DFT results

* B1 NaCl(0 0 1) slab, 8.4 Å film: MS2 EA 1.19 eV; vs measured: NaCl (rock salt, Fm-3m): electron affinity 0.5 eV (single crystal, from lowering of Na work function at Na colloids in NaCl, photoconductivity versus photoemission threshold)
* NiAlS2 in I-42d, (110) surface, 3.7 Å film: HSEsol (remark: doubtful: this k-mesh is coarse for a metal) EA 3.49 eV
* Bi2 Cs1 F7(1 0 0) slab in Cmmm, 3.6 Å film: HSE06 EA 2.42 eV
* NaTaN2 in I-42d, (110) surface, 7.5 Å film: PBEsol EA 2.88 eV
* Ag1 C1 N1 O1 in P2_1/m, sheet, 3 layers: vdW-DF-C09 EA 4.24 eV
* As3 B1 Ga3 N1(0 1 0) slab in Cm, 9.1 Å film: HSE06 EA 4.05 eV
* F6 Rb2 Rh1(11-20) slab in P-3m1, 5.9 Å film: r2SCAN+D3(BJ) EA 5.37 eV
* Al1 Ga3 N2 P2(11-20) slab in R3m, 3.5 Å film: r2SCAN EA 3.18 eV
* Cl3 Li1 Zn1, neutral vacancy on the Cl sublattice (V_Cl) (2-fold site) in a sheet, 40-atom cell: PBEsol EA 5.07 eV
* Cu2 Hf1 Se3 in P2_1/m, sheet, 1 layer: HISS+SOC EA 4.18 eV
* Cr1 K1 O2(11-20) slab in P6_3/mmc, 7.6 Å film: r2SCAN+rVV10 (remark: not the ground state) EA 1.01 eV
* I1 La1 Tl1 in P-3m1, sheet, 2 layers: rVV10 EA 3.73 eV
* B1 Ga4 N1 P4(0 1 0) slab in Cm, 7.2 Å film: r2SCAN EA 4.03 eV
* As2 Au1 Cs3 K2, (11-20) film, about 9 Å thick (on the ordered crystal's own axes), with Ag for the outermost Au: HSE06 EA 1.94 eV
* Pb1 Se2 Sn1 in R3m, sheet, 1 layer: rVV10 (remark: doubtful) EA 5.44 eV
* Ba2 In1 P1 Pb1, (010) film, about 10 Å thick (on the ordered crystal's own axes): HSE06 (remark: doubtful: this k-mesh is coarse for a metal) EA 2.97 eV